a free-standing (01-12) film of 8 cation layers cut from α (corundum, R-3c) Al2O3, indexed on a 4.8 × 4.8 × 13.0 Å cell, 2×2 cell, bare, doped with 1 La for Al per 97 Å² cell, dopants in the second cation layer / r²SCAN+rVV10 (remark: not checked against measurements) / average effective coordination number (ECN) of lanthanum atoms: 6.2 / average La bond length: 2.324 angstrom / avg. La partial charge (Bader): 2.04 e / mean bond-vector change far from the dopant atoms: 0.01 angstrom
freestanding (111)-oriented HfO₂ thin film 6 cation layers thick, cut from the ferroelectric orthorhombic Pca2_1 phase, polar axis c, with 1 × (OH⁻ added on the positive face and H⁺ added on the negative face), doped with 1 La for Hf and 1 interstitial H per 45 Å² cell, dopants in the outermost cation layer at the polarization's positive face / r²SCAN+rVV10 (remark: not checked against measurements; includes a lasting rearrangement of the host) / average effective coordination number (ECN) of lanthanum atoms: 6.0 / average La bond length: 2.425 angstrom / avg. La partial charge (Bader): 2.19 e / minimum separation d_min between lanthanum and hydrogen atoms: 4.10 angstrom / mean bond-vector change far from the dopant atoms: 0.00 angstrom
isolated slab with 6 metal-atom layers built from bulk P42/nmc Hf₀.₅Zr₀.₅O₂ in the (101) orientation, indexed on a 3.6 × 3.6 × 5.2 Å cell, Hf and Zr in alternate planes, with 2 H2O taken up on each face, doped with 2 La for Hf and 1 O vacancy per 45 Å² cell, dopants in the second cation layer at the face with the higher vacuum level before doping / r²SCAN+rVV10 (remark: not checked against measurements) / average effective coordination number (ECN) of lanthanum atoms: 7.5 / average La bond length: 2.431 angstrom / avg. La partial charge (Bader): 2.14 e / shortest interatomic distance d(La–La): 3.53 angstrom / minimum distance between La and the oxygen vacancy: 4.04 angstrom / mean bond-vector change far from the dopant atoms: 0.05 angstrom